Calculated properties

- a-HfO2 with 6.7 F/nm², MoOCl4 adsorbed, lateral cell area: 1.19 nm²: transition-state theory on rev-vdW-DF2//r²SCAN+rVV10 (remark: not checked against measurements; one patch of a glass that a learned potential made; the slab has a lower form) Arrhenius activation energy for molecular desorption (250 °C) 1.18 eV, log10[k_des,mol (s⁻¹)] at 150 °C 3.7, log10[k_des,mol (s⁻¹)] at 250 °C 6.4, log10[k_des,mol (s⁻¹)] at 350 °C 8.2, log10[k_des,mol (s⁻¹)] at 450 °C 9.4
- bare W(110) slab, H2O adsorbed on a full inhibitor layer of butylamine (bound by BuNH2 → C4H10N* + ½ H2; 6.1 per nm²), lateral cell area: 1.48 nm²: transition-state theory on r²SCAN+rVV10 (remark: this method missed its lab check on layers' densities and losses) Arrhenius activation energy for molecular desorption (250 °C) 0.00 eV, log10 of the prefactor of molecular desorption in s⁻¹ at 250 °C 12.7, log10[k_des,mol (s⁻¹)] at 150 °C 12.6, log10[k_des,mol (s⁻¹)] at 250 °C 12.7, log10[k_des,mol (s⁻¹)] at 350 °C 12.6, log10[k_des,mol (s⁻¹)] at 450 °C 12.6
- bare Ru(0001) slab, (cyclopentadienyl)tris(dimethylamido)hafnium adsorbed on a full inhibitor layer of butyl(dimethylamino)dimethylsilane (bound by SiMe2(nBu)(NMe2) → SiC8H20N* + ½ H2; 1.9 per nm²), lateral cell area: 1.57 nm²: transition-state theory on optB88-vdW//r²SCAN+rVV10 (remark: not checked against measurements; with estimated vibrations) Arrhenius activation energy for molecular desorption (250 °C) 0.92 eV, log10[k_des,mol (s⁻¹)] at 150 °C 8.2, log10[k_des,mol (s⁻¹)] at 250 °C 10.3, log10[k_des,mol (s⁻¹)] at 350 °C 11.7
- clean TiN(100), Mo(CO)6 adsorbed, lateral cell area: 1.16 nm²: transition-state theory on optB88-vdW//r²SCAN+rVV10 (remark: not checked against measurements) Arrhenius activation energy for molecular desorption (250 °C) 1.29 eV, log10[k_des,mol (s⁻¹)] at 150 °C 4.2, log10[k_des,mol (s⁻¹)] at 250 °C 7.2, log10[k_des,mol (s⁻¹)] at 350 °C 9.1, log10[k_des,mol (s⁻¹)] at 450 °C 10.5
- amorphous SiO2 with 4.1 OH per nm², tricarbonyl(trimethylenemethane)ruthenium adsorbed on a full inhibitor layer of (dimethylamino)dimethyl(3,3,3-trifluoropropyl)silane (bound by SiMe2(C2H4CF3)(NMe2) + H* → SiC5H10F3* + C2H7N; 2.1 per nm²), 1.45 nm² cell: transition-state theory on r²SCAN+rVV10 (remark: not checked against measurements; one patch of a glass that a learned potential made; the slab has a lower form; with estimated vibrations) Arrhenius activation energy for molecular desorption (250 °C) 0.53 eV, log10 of the prefactor of molecular desorption in s⁻¹ at 250 °C 17.6, log10[k_des,mol (s⁻¹)] at 150 °C 11.2, log10[k_des,mol (s⁻¹)] at 250 °C 12.4